Simulation summary

## SnGeSi2O8 [C2], (100) in-plane biaxial strain of -2.4%
DFT-LDA results
electron effective mass: 0.51 m_e

## TiCo6Ge6 [P6/mmm]
TPSS results
density of states within about 0.4 eV of the Fermi level: 0.722 states/eV per atom

## Ga2AlSb3 [Imm2]
MACE-MPA-0 (machine-learned potential) results
volume: 29.8 Å³/atom

## MnFe2Ni5 [C222]
MACE-MPA-0 (machine-learned potential) results
lowest optical phonon at the zone centre (negative if imaginary): 119.9 cm⁻¹

## LaScAl2O6 [P-3m1]
GGA-PBE results
volume: 12.1 Å³/atom

## CoMgCr4O8 [F-43m]
LDA+U results
remark: not the ground state
magnetic moment: 1.07 μB/atom

## ZnSiS3 [Cc], +3% uniaxial strain along [001], other dimensions held
GGA-PBEsol results
calculated smallest direct gap: 2.681 eV

## Mg3S2Se [Cm]
HSE06 hybrid DFT results
calculated band gap: 4.04 eV